We ran r2SCAN on Li2Ni3F12 in Cmm2 and found that its largest atomic moment is 1.60 μB, its magnetisation is 0.00 T and its lead of parallel spins over the best other order is -6 meV per magnetic atom.

When CrMnO₆Ti₂ in P1 is calculated with r2SCAN+U, the largest atomic moment is 4.11 μB, the magnetisation is 0.11 T and the lead of parallel spins over the best other order is -55 meV per magnetic atom.